First-principles data

| Crystal | Space group | Theory | Energy of mixing ΔE_mix (reference states: WPt2Cu and WPt2Co, both in space group P4/mmm) [meV/atom] | VRH Poisson's ratio | Longitudinal wave velocity of the polycrystalline aggregate [km/s] | Polycrystalline shear wave velocity [km/s] | Debye characteristic temperature from elastic data [K] |
|---|---|---|---|---|---|---|---|
| W3Pt6CoCu2 | Cmmm, no. 65 | PBEsol | 21.45 | 0.299 | 4.765 | 2.550 | 350.6 |